First-principles data

Crystal; Space group; Case; Functional; Remark; Result; lab value
galena (PbS); #225; (001)-oriented surface, 14.8 Å thick layer; DFT (PBE); -; ionisation energy 4.17 eV; PbS (Fm-3m): ionisation energy 5 eV (photoemission threshold)
MoCoNi3Si7; R3m; neutral Mo-on-Si antisite (site 7 of 7), 36-atom cell; r2SCAN meta-GGA; -; density of states within about 0.4 eV of the Fermi energy 0.437 states/eV per atom; -
HfTiSi4; Amm2; neutral Ti vacancy, 30-atom cell; rev-vdW-DF2; -; density of states within about 0.4 eV of the Fermi energy 0.251 states/eV per atom; -
trigonal Al1 Ga7 P8; #156; neutral Al on the Ga site (AlGa) (site 6 of 7), 48-atom simulation cell, with respect to the elemental phases; r2SCAN meta-GGA; doubtful: it includes the strain energy of another functional's geometry; formation energy -0.49 eV; -
monoclinic Ge2 Se1 Te1; #8; neutral Te on the Se site (TeSe) (site 2 of 3), 36-atom simulation cell, with respect to the elemental phases; r2SCAN meta-GGA; -; formation energy 0.31 eV; -
zinc-blende HgTe(110) surface; -; 6.9 Å thick layer; HSE06 hybrid DFT; -; ionisation energy 5.33 eV; HgTe (F-43m): ionisation energy 5.5 eV (photoelectric threshold)
tetragonal Ca1 O12 Pb2 Sr3 Ti2; #81; -; DFT (PBEsol); doubtful; harmonic mean of the directional hole effective masses 2.855 m_0; -
LaAl6; P4/nbm; Ba substituting for La, 1 in 4; DFT (PBE); -; density of states within about 0.4 eV of the Fermi energy 0.292 states/eV per atom; -
monoclinic S4 Se2 Ta1 Y1; #6; -; DFT-LDA; doubtful: it includes the strain energy of another functional's geometry; energy relative to the composition-weighted average of YTaS6 and YTaSe6 in their Pm forms 13.95 meV/atom; -
beta-NaFeO2-type MgSiN2(010) surface; -; 16.2 Å thick layer; HSE06 hybrid DFT; -; ionisation energy 6.37 eV; -
rhombohedral Br1 Ca2 N1; #166; neutral Br interstitial (Br_{i}), +2.25% biaxial epitaxial strain on (0001) (ordered-phase indexing), 28-atom simulation cell; HSE06@PBE; doubtful; computed max. energy gap near E_F 2.663 eV; -
BeZn2S3; P3m1; In substituting for Zn (site 2 of 2), 5.56% In; r2SCAN meta-GGA; -; "cell parameter a 3.702 Å; c 9.177 Å; average distance from the dopant site to its 4 nearest neighbors 2.548 Å; relative change in volume per atom 1.682 %"; -